DFT results

1. KCuHfTe2S [Cmcm]: r2SCAN+rVV10 calculated minimum direct band gap 0.14 eV, calculated E<sub>g</sub>^SOC 0.07 eV
2. monoclinic Na<sub>2</sub>H<sub>2</sub>Te [C2/c, #15]: HSE06 calculated minimum direct band gap 3.75 eV, calculated E<sub>g</sub>^SOC 3.46 eV, calculated lowest direct energy gap with spin–orbit effects 3.52 eV